Simulation summary

discandium carbide (P-3m1) was studied in PBE, where its magnetic moment equals 0.00 μB/atom.
LiMg2PS (R3m) was studied in r2SCAN, where its enthalpy of formation equals -1.14 eV atom⁻¹.
Within r2SCAN, YNiSn (Pnma) is found to have an enthalpy of formation of -0.71 eV atom⁻¹.
Sm2Mg7Sb7 (P-3m1) was studied in r2SCAN, where its crystallographic density Dx equals 4.98 g/cm^3 and its total density of states (TDOS) at EF equals 0.238 per eV per atom.